DFT results

Ta2O5 (Cmmm, orthorhombic) by RPBE → computed bandgap energy 2.09 eV; vs observed: Ta2O5 (phase not stated): band gap = 4.2 eV (300 K)
CoCu4 (C2/m, monoclinic), (100) surface plane, 7.3 Å thin film by DFT (PBEsol) → vacuum work function 4.80 eV
GaAlPSb (R3m, rhombohedral), (11-20) surface plane, 8.3 Å thin film by DFT (PBE) → EA 4.02 eV
GaAlO3 (R-3, rhombohedral), (0001) surface plane, 17.9 Å thin film by DFT (PBE) → EA 3.01 eV
Heusler ScCu2In, cadmium substituting for indium, 1/8 substitution by DFT (r2SCAN) → electronic density of states near the Fermi level (within about 0.4 eV) 0.367 states/eV per atom
AgGaSeS (I212121) by DFT (PBEsol) (remark: doubtful) → relative permittivity εr (electronic contribution, averaged over directions) 8.899, directionally averaged long-wavelength refractive index 2.983
GeSiO4 (Cmmm, orthorhombic), fluorine substituting for oxygen (next to 1 Ge and 2 Si), 1/16 substitution by SevenNet-l3i5 (machine-learned potential) → ΔE_sub 0.35 eV
Al4P2AsSb (Cm, monoclinic), (010) surface plane, 4.1 Å thin film by HSE06@PBE → computed bandgap energy 2.66 eV
CdHg7Zn2Te10 (P1, triclinic) by DFT (PBEsol) → ΔEf -0.21 eV per atom
Mo3VS2Te6 (Pmm2, orthorhombic), bismuth substituting for tellurium (next to 2 Mo and 1 V), 16.7% Bi doping by DFT-LDA (remark: doubtful: the average over energy may be far from the value at the Fermi level itself, and can even change the other way) → electronic density of states near the Fermi level (within about 0.4 eV) 0.394 states/eV per atom
trirutile-type MgTa2O6, (001) surface plane, 4.6 Å thin film by DFT-LDA → EA 6.02 eV
PtNiAl2 (P21, monoclinic), (100) surface plane, 14.2 Å thin film by r2SCAN+rVV10 → computed bandgap energy 0.00 eV
TiCrH (Amm2, orthorhombic), (010) surface plane, 8.0 Å thin film by PW91 (remark: doubtful: it includes the strain energy of another functional's geometry) → γ_surf 2.18 J/m^2
Na3ZrF8 (Cmcm), neutral Na vacancy (site 2 of 2), 24-atom cell, from the pure elements by DFT (PBE) → E_form 5.72 eV
GaAl2N3 (Cm, monoclinic), neutral nitrogen monovacancy (site 3 of 6), 36 atoms per supercell, pure elements as reference by DFT (r2SCAN) → E_form 5.92 eV
Zn2Cd3S4Te (I-4m2, tetragonal) by DFT (r2SCAN) → ΔEf -0.78 eV per atom
TiTaN2 (P-3m1, trigonal), (10-10) surface plane, 5.1 Å thin film by PET-OMat-S (machine-learned potential) → γ_surf 1.56 J/m^2
NbCrAlC (P-6m2, hexagonal), (11-20) surface plane, 6.0 Å thin film by DFT (r2SCAN) → net magnetic moment μ 0.46 μ_B/atom
HfZrNbN3 (Imm2, orthorhombic), (010) surface plane, 6.8 Å thin film by DFT (r2SCAN) → γ_surf 1.60 J/m^2
MgHgZn2S4 (P3m1, trigonal), neutral mercury monovacancy, 32-site supercell by hybrid DFT (HSE06) (remark: doubtful: the moment doesn't fit the electron count, so bands are partly filled on this k-mesh) → computed largest energy gap near the Fermi level 1.836 eV, computed energy gap between occupied and unoccupied states 0.000 eV, total magnetization of the cell 1 Bohr magnetons, maximum local spin moment 0.216 Bohr magnetons
LuAl2GaO6 (Cm, monoclinic) by DFT (PBE) (remark: doubtful) → hole effective mass (harmonic mean over directions) 3.594 m0
LiAg3Cl4 (C2/m, monoclinic) by DFT (PBE) (remark: doubtful) → hole effective mass (harmonic mean over directions) 0.993 m0
CoAgAl2 (P4/mmm, tetragonal), (110) surface plane, 4.0 Å thin film by DFT (PBEsol) → vacuum work function 4.60 eV
ZnCd3S3Se (Cm, monoclinic) by optB88-vdW → hole effective mass (harmonic mean over directions) 0.281 m0, enthalpy of mixing ΔH_mix from the Cm end members Zn4S3Se and Cd4S3Se 14.29 meV atom⁻¹
Ca2Cl3Br (P-6m2, hexagonal), (11-20) surface plane, 4.7 Å thin film by PBE+D3(BJ) (remark: doubtful: it includes the strain energy of another functional's geometry) → γ_surf 0.21 J/m^2
In2GaN3 (I-4m2), (100) surface, 3.4 Å film by DFT (PBE) → γ_surf 0.81 J/m^2
PbSnSSe (R3m), (11-20) surface, 4.2 Å film by hybrid DFT (HSE06) → computed direct band gap 2.040 eV
WMoS3Te (P3m1, trigonal), neutral sulfur interstitial, 36 atoms per supercell, pure elements as reference by DFT (PBE) (remark: doubtful: it includes the strain energy of another functional's geometry) → E_form 2.89 eV
NaO3Br (P213, cubic), (001) surface plane, 13.3 Å thin film by DFT (r2SCAN) → EA 2.11 eV
KLaTi2O6 (I-42m, tetragonal) by DFT (PBEsol) → lattice constant a 5.463 Å, lattice parameter c 7.843 Å, D_calc 5.246 g/cm3, ⟨dNN⟩ 2.078 Å, smallest interatomic separation 1.954 Å
rocksalt ScN (Fm-3m, cubic), (001) surface plane, 11.3 Å thin film by DFT (PBE) → valence band maximum below the vacuum level 3.55 eV
Ge2ScBiSeTe4 (Cm) by DFT (PBE) (remark: doubtful) → me* 0.25 m0